{"compound": "YNaK2Br6", "space_group": "P21/c", "method": "r2SCAN+rVV10", "field gradient Vzz (K) [×10²¹ V/m²]": -0.71, "field gradient's asymmetry (K)": 0.42, "quadrupole coupling size (K) [MHz]": 1.03, "highest NQR line (K) [MHz]": 0.532, "field gradient Vzz (Na) [×10²¹ V/m²]": 0.167, "field gradient's asymmetry (Na)": 0.76}
{"compound": "MoZrN", "space_group": "P4/nmm", "method": "r2SCAN", "permittivity at 633 nm (ε1)": 4.5, "permittivity at 633 nm (ε2)": 13}
{"compound": "ZrTaMnRu", "space_group": "P4mm", "method": "r2SCAN", "electrons per atom (filled shells, Zr 4d)": 3.0, "band centre from the Fermi level (filled shells, Zr 4d) [eV]": -2.67, "electrons per atom (filled shells, Ta 5d)": 3.8, "band centre from the Fermi level (filled shells, Ta 5d) [eV]": -3.12, "electrons per atom (filled shells, Mn 3d)": 6.0, "band centre from the Fermi level (filled shells, Mn 3d) [eV]": -1.77}
{"compound": "InBS2", "space_group": "R-3m", "method": "r2SCAN", "electrons per atom (filled shells, In 5s)": 1.8, "band centre from the valence band top (filled shells, In 5s) [eV]": -2.69, "electrons per atom (filled shells, In 5p)": 1.0, "electrons per atom (filled shells, B 2p)": 2.3, "electrons per atom (filled shells, S 3p)": 4.3, "band centre from the valence band top (filled shells, S 3p) [eV]": -3.21}
{"compound": "C6H18B10O2", "space_group": "P-1", "method": "r2SCAN+rVV10", "gap slope with pressure [meV/GPa]": -34.7, "calculated gap slope with log volume [eV]": 0.39, "calculated least direct gap slope with log volume [eV]": 0.23, "hydrostatic bulk modulus [GPa]": 11.2}
{"compound": "In2Y5O2", "space_group": "Imma", "method": "r2SCAN", "formation energy [eV per atom]": -1.68}
{"compound": "EuRu2Ge2", "space_group": "I4/mmm", "method": "r2SCAN", "electrons per atom (filled shells, Eu 5d)": 1.6, "band centre from the Fermi level (filled shells, Eu 5d) [eV]": -3.30, "electrons per atom (filled shells, Eu 4f)": 6.8, "band centre from the Fermi level (filled shells, Eu 4f) [eV]": -0.38, "electrons per atom (filled shells, Ru 4d)": 7.5, "band centre from the Fermi level (filled shells, Ru 4d) [eV]": -2.12}
{"compound": "Zr4CaS8", "space_group": "C2/m", "method": "r2SCAN", "colour CIELAB (L*)": 57, "colour CIELAB (a*)": -6, "colour CIELAB (b*)": -13, "colour CIELAB (C*)": 14}
{"compound": "HfPu3Rb4S8", "space_group": "R-3m", "method": "r2SCAN+rVV10", "states at the Fermi level [per eV per atom]": 0.53}
{"compound": "Ag2Rh2Sr5", "space_group": "Cmce", "method": "r2SCAN", "nearest neighbours (Rh–Rh) [Å]": 2.61, "nearest neighbours (Sr–Rh) [Å]": 3.14, "nearest neighbours (Sr–Ag) [Å]": 3.31}
{"compound": "MoNi6Al", "space_group": "P4/mmm", "method": "r2SCAN", "calculated band gap [eV]": 0.00}
{"compound": "ZrInTlCl6", "space_group": "P-31c", "method": "r2SCAN+rVV10", "electrons per atom (filled shells, Tl 6s)": 2.0, "band centre from the valence band top (filled shells, Tl 6s) [eV]": -3.48, "electrons per atom (filled shells, Tl 6p)": 0.7, "electrons per atom (filled shells, In 5s)": 1.9, "band centre from the valence band top (filled shells, In 5s) [eV]": -1.61, "electrons per atom (filled shells, In 5p)": 0.7}
{"compound": "SrAl2O4", "space_group": "Ama2", "method": "r2SCAN", "hole mass (along b) [m_e]": 2.3, "hole mass (along a) [m_e]": 2.4, "hole mass (along c) [m_e]": 10}
{"compound": "Sc8C3NS3", "space_group": "R-3m", "method": "r2SCAN", "permittivity at 633 nm (ε1)": 8.4, "permittivity at 633 nm (ε2)": 6.7}
{"compound": "Tb3NTe3", "space_group": "P21/c", "method": "r2SCAN+rVV10 shifted to the HSE06 gap", "refractive index at 589 nm (along b)": 3.24, "refractive index at 589 nm (at 5° from c)": 3.50, "refractive index at 589 nm (nearly perpendicular to the bc plane)": 3.82}
{"compound": "orthorhombic lunar caustic", "method": "r2SCAN", "elastic constant (C11) [GPa]": 32.7, "elastic constant (C12) [GPa]": 27.7, "elastic constant (C13) [GPa]": 32.1, "elastic constant (C22) [GPa]": 49.2, "elastic constant (C23) [GPa]": 37.2, "elastic constant (C33) [GPa]": 66.6}